Calculated properties

## ZrTiAs$_{2}$Te$_{2}$ (Imm2), neutral Ti vacancy ($\mathrm{V_{Ti}}$), cell size N$_{atoms}$ = 30
r2SCAN+SOC results
density of states N(E) averaged over approximately E$_{F}$ ± 0.4 eV: 0.383 states/eV per atom

## ScCu$_{9}$Al$_{2}$ (C2/m)
DFT (r2SCAN) results
density of states N(E) averaged over approximately E$_{F}$ ± 0.4 eV: 0.447 states/eV per atom

## Ge7Si4C (Cm), neutral Ge vacancy (site 6 of 7), 36-atom cell
DFT (r2SCAN) results
density of states N(E) averaged over approximately E$_{F}$ ± 0.4 eV: 0.192 states/eV per atom

## La2Te5 (P21/m), Cl substituting for Te (site 5 of 5), 1 in 20
rVV10 results
remark: doubtful: it relaxed to a cell whose proportions differ from the given one's by over 8%
density of states N(E) averaged over approximately E$_{F}$ ± 0.4 eV: 0.306 states/eV per atom

## Hf$_{2}$NbMn$_{8}$Al (P3m1), Hf-site Ti ($\mathrm{Ti_{Hf}}$) (next to 3 Al, 12 Mn and 1 Nb), substituted fraction x = 1/6
DFT-PBEsol results
density of states N(E) averaged over approximately E$_{F}$ ± 0.4 eV: 1.216 states/eV per atom
electron spin polarization in an energy window around E$_{F}$: 2.39 %
total magnetic moment per cell: 2.073 μ_B
maximum site-projected spin moment: 0.475 μ_B

## CaRh$_{4}$As$_{3}$ (P4/mmm)
DFT-PBEsol results
density of states N(E) averaged over approximately E$_{F}$ ± 0.4 eV: 0.453 states/eV per atom

## Nb$_{4}$Rh$_{4}$AsP$_{3}$ (Pm)
BEEF-vdW results
density of states N(E) averaged over approximately E$_{F}$ ± 0.4 eV: 0.665 states/eV per atom
ΔH$_{mix}$ relative to NbRhP (Pnma) and NbRhAs (Pnma): 2.800 meV atom⁻¹

## FeGa (R-3m), Ru substituting for Fe (site 1 of 3), 1 in 13
vdW-DF2 results
density of states N(E) averaged over approximately E$_{F}$ ± 0.4 eV: 0.804 states/eV per atom
electron spin polarization in an energy window around E$_{F}$: -35.36 %
maximum site-projected spin moment: 2.147 μ_B

## HfCuGaAl (Pmmm), Ga-site In ($\mathrm{In_{Ga}}$), substituted fraction x = 1/8
r2SCAN+SOC results
density of states N(E) averaged over approximately E$_{F}$ ± 0.4 eV: 0.338 states/eV per atom

## B20 NiSi (P213)
TM results
density of states N(E) averaged over approximately E$_{F}$ ± 0.4 eV: 0.351 states/eV per atom

## Mo$_{2}$Ru$_{3}$Co$_{2}$ (P3m1), Co-site Ni ($\mathrm{Ni_{Co}}$) (site 4 of 4), 25% Ni substitution
optB86b-vdW results
remark: doubtful
density of states N(E) averaged over approximately E$_{F}$ ± 0.4 eV: 1.106 states/eV per atom
electron spin polarization in an energy window around E$_{F}$: -8.85 %
total magnetic moment per cell: 2.028 μ_B
maximum site-projected spin moment: 1.601 μ_B

## TaSnSSe$_{3}$ (P3m1), S-site I ($\mathrm{I_{S}}$), substituted fraction x = 1/4
r2SCAN+D3(BJ) results
remark: doubtful: the average over energy may be far from the value at the Fermi level itself, and can even change the other way
density of states N(E) averaged over approximately E$_{F}$ ± 0.4 eV: 0.273 states/eV per atom

## La$_{2}$Cu$_{4}$AlSn$_{3}$ (C222), Sn-site Ga ($\mathrm{Ga_{Sn}}$) (4-fold site), substituted fraction x = 1/9
DFT (r2SCAN) results
density of states N(E) averaged over approximately E$_{F}$ ± 0.4 eV: 0.390 states/eV per atom

## BaPd$_{4}$SnP$_{2}$ (P4/mmm)
TASK results
density of states N(E) averaged over approximately E$_{F}$ ± 0.4 eV: 0.503 states/eV per atom

## Pd$_{3}$CuO$_{6}$ (Cmmm), neutral Cu interstitial ($\mathrm{Cu_{i}}$), cell size N$_{atoms}$ = 30
DFT (r2SCAN) results
density of states N(E) averaged over approximately E$_{F}$ ± 0.4 eV: 0.306 states/eV per atom

## Ag$_{4}$Al$_{5}$ (P$\bar{1}$), Ag-site Pd ($\mathrm{Pd_{Ag}}$) (site 1 of 2), substituted fraction x = 1/16
r2SCAN+D3(BJ)-ATM results
density of states N(E) averaged over approximately E$_{F}$ ± 0.4 eV: 0.307 states/eV per atom